Simulation summary

* Na2Hf3ZrN6 (Cm): DFT (PBEsol) (remark: doubtful) hole eff. mass (directional harmonic avg.) 0.453 m_0
* trigonal Fe₂Co₃Si (No. 164): TM cell volume per atom 10.9 Å³/atom
* orthorhombic SrSn₄Se₅ (No. 71), -3% uniaxial strain along [010], other dimensions held: r2SCAN meta-GGA computed direct band gap 0.251 eV
* AlB2N3 (Imm2), -1.5% uniaxial strain along [010]: PET-OMAD-S (machine-learned potential) cell volume per atom 7.2 Å³/atom
* tetragonal NbRu₂Cu (No. 123): HISS D(E) averaged from about 0.2 eV below to about 0.2 eV above EF 0.476 states/eV per atom, average Fermi velocity 5.610 10⁵ m/s
* orthorhombic Ga₅As₂Sb₃ (No. 44): DFT (PBEsol) formation energy -0.18 eV/atom
* trigonal ZnAgCl₃ (No. 162): r2SCAN meta-GGA formation energy -1.03 eV/atom
* Ga7P4Sb3 (R3m): PET-OMat-S (machine-learned potential) elastic tensor component C44 29.48 GPa, Hill-averaged Poisson ratio 0.261, theoretical Vickers hardness (Hv, empirical model) 4.874 GPa, polycrystalline longitudinal sound velocity 4.610 km/s, transverse acoustic velocity vT in polycrystalline form 2.621 km/s, Debye temperature from elastic wave velocities 298.0 K
* rhombohedral Al₅P₂AsSb₂ (No. 160): r2SCANh computed direct band gap 1.561 eV
* trigonal Ga₃NPSb (No. 156), at 2 GPa: r2SCAN meta-GGA cell volume per atom 19.3 Å³/atom
* hexagonal Zn₆InSn (No. 187): HSE06 hybrid DFT computed bandgap energy 0.00 eV
* monoclinic YVOSe₂ (No. 12), at 5 GPa: DFT-LDA net spin moment 0.39 μ_B/atom
* RbK2ReO4 (I-4): SevenNet-0 (machine-learned potential) elastic tensor component C44 6.36 GPa, Hill-averaged Poisson ratio 0.365, polycrystalline longitudinal sound velocity 3.314 km/s, transverse acoustic velocity vT in polycrystalline form 1.526 km/s, Debye temperature from elastic wave velocities 186.0 K
* Mg2LaTaO6 (C2/m): TM computed bandgap energy 3.05 eV
* CdNSe2S (P-1): r2SCAN+D3(BJ) formation energy 0.15 eV/atom
* tetragonal Zr₈AgAuGa₂ (No. 89): MACE-MPA-0 (machine-learned potential) polycrystalline shear modulus in the Voigt-Reuss-Hill approximation 27.31 GPa, polycrystalline Young's modulus (Hill) 74.63 GPa, ω_max(Γ) of the simulation cell 156.6 cm^-1, formation energy referenced to the I422 phases of Zr₄AgGa and Zr₄AuGa 0.225 meV/atom, Hill-averaged Poisson ratio 0.366, polycrystalline longitudinal sound velocity 4.099 km/s